DFT results

AgCaF6K2 (space group P4/mmm, tetragonal)
functional: HSE06
computed bandgap: 0.00 eV